- Pd8GaTe2 in #2, In substituting for Pd (InPd) (next to 8 Pd and 3 Te), 1 in 24: PBEsol cell length a 4.425 Å, cell length b 6.794 Å, cell parameter along the c axis 7.224 Å, doped-site bond distance d_avg, averaged over the 11 nearest neighbours 2.921 Å, volume change per atom 1.710 %
- SnGaF5 in C2/c, Tl substituting for Sn, 1 in 4: PBEsol doped-site bond distance d_avg, averaged over the 4 nearest neighbours 2.623 Å, volume change per atom 0.158 %
- SrH4N2 in #70, Sc substituting for Sr (ScSr), 1 in 4: LAK calculated maximum bandgap in the neighbourhood of the Fermi energy 2.905 eV, calculated E_LUMO − E_HOMO 0.000 eV
- PdAg2GaF6 in P-1, (110) surface, 6.5 Å film: PBEsol+DMFT highest long-lived on-site d-electron moment in the paramagnetic (PM) phase 0.935 Bohr magnetons, largest equal-time local magnetic moment of any d shell 1.027 Bohr magnetons
- Zr2V3Al in #166, Si substituting for Al (Si_Al), 1 in 4: PET-MAD-S 1.6 (machine-learned potential) substitutional energy -1.32 eV
- Zr6N5O in #12, (010) face, 9.7 Å film: r²SCAN γ_surf 2.99 J/m^2
- FeCuO in #129: optB86b-vdW (remark: not the ground state) N(E) within ~0.2 eV of EF 0.744 states/eV per atom, near-EF spin polarization -56.18 %, largest single-site spin moment (m_max) 3.174 Bohr magnetons
- Y3AuZn2 in #164, (11-20) face, 12.5 Å film: PBEsol work function Φ 3.57 eV
- AgAuCl4, Mg substituting for Ag in a sheet, 1 in 6: GAM work function Φ 6.02 eV
- PdTe2 in #164, Ni substituting for Pd (NiPd), 1 in 9: PBEsol N(E) within ~0.4 eV of EF 0.447 states/eV per atom
- KLaSSe in #160, (11-20) face, 10.8 Å film: LDA (remark: doubtful: it includes the strain energy of another functional's geometry) γ_surf 0.74 J/m^2
- ordered SnS1.5Te0.5, neutral vacant Sn site (VSn) (next to 5 S and 1 Te) in a sheet, 36-atom cell: HSE06 calculated E_LUMO − E_HOMO 0.872 eV